{"formula": "(001)-oriented ZnWO₄ surface", "sg": "P2/c, #13", "case": "film thickness 4.9 Å", "xc": "GGA-PBE", "electron affinity [eV]": 3.87}
{"formula": "ordered GaSb₀.₇₅As₀.₂₅", "sg": "P-43m, #215", "xc": "DFT-LDA", "remark": "doubtful: it includes the strain energy of another functional's geometry", "energy of formation [eV per atom]": -0.14}
{"formula": "Au", "case": "(001) surface slab, about 12 Å thick, with indium in place of the outermost gold", "xc": "LDA (VWN)", "computed band gap [eV]": 0.00}
{"formula": "GeI₂", "case": "V(I)× in a sheet, periodic cell with 36 atoms", "xc": "GGA-PBE", "ionization potential [eV]": 4.67}